Mg2NiSbO6 (P21/m) by r2SCAN+U → closest Ni–O contact distance 1.89 angstrom, closest Sb–O contact distance 1.94 angstrom, closest Mg–O contact distance 1.99 angstrom
Cs4VS4 (P4_2/nmc) by r2SCAN+rVV10 → electron effective mass m* 4.90 m_e
BaSrPb2Br8 (Pmmm) by HSE → calculated minimum vertical gap between the valence and conduction bands 3.53 eV, calculated energy gap including spin-orbit interaction 3.09 eV, calculated spin-orbit-corrected direct band-gap energy 3.09 eV
LaCrSi (Pnma) by r²SCAN → La 5d orbital occupancy per atom 2.3, band center ε_5d − E_VBM of occupied La states -2.24 eV, La 4f orbital occupancy per atom 0.2, band center ε_4f − E_VBM of occupied La states -1.50 eV, Cr 3d orbital occupancy per atom 4.9, band center ε_3d − E_VBM of occupied Cr states -1.98 eV
CaScTiPt2 (I-4m2) by r²SCAN → Ca-3d N(EF) per eV per Ca atom 0.44, Sc-3d N(EF) per eV per Sc atom 0.77, Ti-3d N(EF) per eV per Ti atom 1.88, Pt-5d N(EF) per eV per Pt atom 0.13
Ba11Sb10 (Immm) by r2SCAN+rVV10 → B/G ratio 1.67, P-wave velocity VP 3.22 km/s, transverse speed of sound 1.86 km/s, mean sound speed 2.06 km/s, ΘD 181 K, κph,min 0.33 W m-1 K-1
BaAu2Ge2 (I4/mmm) by r²SCAN (remark: metallic, and in good metals electrons carry most of the heat) → B/G ratio 2.69, P-wave velocity VP 3.25 km/s, transverse speed of sound 1.62 km/s, mean sound speed 1.81 km/s, ΘD 189 K, κph,min 0.44 W m-1 K-1
C6H20CuN10 (P-1) by r2SCAN+rVV10 → effective density of states in the valence band at 300 K 6.6e+20 per cm³, splitting between the top valence band and the next same-spin band 0.51 eV, splitting between the highest spin-up and highest spin-down valence states 0.35 eV
InGa2AlO6 (C2/c) by HSE → calculated energy band gap 3.84 eV
La5MnPb3 (Pbcm) by r²SCAN → crystallographic density Dx 7.82 g/cc
NaMgTiCl6 (C2/c) by HSE → calculated minimum vertical gap between the valence and conduction bands 2.69 eV
MgCo6AsP3 (Amm2) by r²SCAN → P 3p orbital occupancy per atom 3.8, EF-referenced center of mass of the occupied P 3p partial DOS -5.57 eV
Cs3ZrF7 (Cm) by r²SCAN → VB1–VB2 splitting 0.39 eV
Ba2PdF6 (Cmce) by GW (G₀W₀@r2SCAN) → calculated minimum vertical gap between the valence and conduction bands 5.79 eV, QP weight at the VBM 0.78, quasiparticle residue at the bottom of the conduction band 0.78, calculated energy gap including spin-orbit interaction 5.72 eV, calculated spin-orbit-corrected direct band-gap energy 5.72 eV
Cs2P3 (Fmmm) by r2SCAN+rVV10 → rate of change of the band gap with pressure -40.3 meV/GPa, calculated band-gap deformation potential dE_g/d ln V 0.70 eV, calculated derivative of the smallest direct gap with respect to ln V 0.70 eV, bulk modulus of elasticity 17.4 GPa
Rb2SiH2F4 (C2/m) by r²SCAN → electric field gradient Vzz at Rb 1.39 ×10²¹ V/m², electric field gradient asymmetry η at the rubidium nucleus 0.87, Rb quadrupolar coupling constant CQ (absolute value) 4.48 MHz, highest nuclear quadrupole resonance frequency of rubidium 2.51 MHz, electric field gradient Vzz at Si -8.89 ×10²¹ V/m², electric field gradient asymmetry η at the silicon nucleus 0.02
La2Ni3GaGe4 (P-4m2) by r²SCAN → Drude plasma energy ħΩ_p 4.28 eV, Fermi velocity vF (rms) 5.32 ×10⁵ m/s, figure of merit ρ0λ 15.2 ×10⁻¹⁶ Ω m², ωp,min 2.46 eV, ωp,max 4.95 eV, product of bulk resistivity and mean free path (ρ0λ) along the optimal axis 11.6 ×10⁻¹⁶ Ω m²
Ca2(CO3)F2 (Pbcn) by r2SCAN shifted to the HSE06 gap → refractive index at 589 nm for light polarized along a 1.63, real part of the refractive index for E ∥ b at 589 nm 1.65, RI at 589 nm (along c) 1.55; vs measured: refractive index 1.593 (brenkite, at 589 nm, greatest principal value), refractive index 1.525 (brenkite, at 589 nm, least principal value)
FrMgGaF6 (Imma) by r2SCAN shifted to the HSE06 gap → direct absorption onset at α = 1 μm⁻¹ 8.23 eV, calculated absorption threshold measured from the band-gap energy 0.23 eV, direct absorption onset at α = 10 μm⁻¹ 9.26 eV, absorption coefficient at 589 nm from direct transitions 0.00 per μm, theoretical maximum power conversion efficiency of a 0.5 μm thick solar cell from direct absorption 0.0 %
La8CN3 (C2/m) by r2SCAN+rVV10 → N 2p orbital occupancy per atom 3.8, EF-referenced center of mass of the occupied N 2p partial DOS -3.30 eV
Mg14CoZn (Amm2) by r²SCAN → magnetic polarization J 0.052 T, spin polarization ratio at the Fermi level -4 %
Pa2SnS6 (C2/c) by r2SCAN+rVV10 → C11 33.6 GPa, C12 19.3 GPa, C13 17.4 GPa, C22 49.6 GPa, C23 25.1 GPa, C33 49.5 GPa
CaZr4Ru5 (P4/mmm) by r²SCAN → wavelength of the dip in reflectivity 550 nm, reflectance R(λ_dip) 43 %
Mg4Cu (I4/m) by r²SCAN → spectral width of the hyperbolic regime 0.00 eV, average interband contribution to Im(ε) in the 800–2500 nm range 57